Simulation summary

1. NaMg4Ga (Pmma): r2SCAN, from the optical spectrum Drude plasma frequency 3.95 eV
2. Sc$_3$CuGe$_3$ (C2/m, #12): isotropic Eliashberg theory in r2SCAN r2SCAN superconducting transition temperature from isotropic Eliashberg theory including any spin-orbit correction 0.0 K
3. chalcopyrite MgSnP$_2$, gap: HSE06, wavelength: 589, thickness: 500: an independent-particle absorption spectrum (r2SCAN, shifted to HSE06's gap) calculated absorption onset relative to the band gap 0.10 eV, refractive index at a wavelength of 589 nm 3.18, birefringence value (Δn) at λ = 589 nm 0.075
4. Ti$_3$SnO$_8$ (P2, #3): hybrid DFT (HSE06) low-frequency dielectric constant 46.7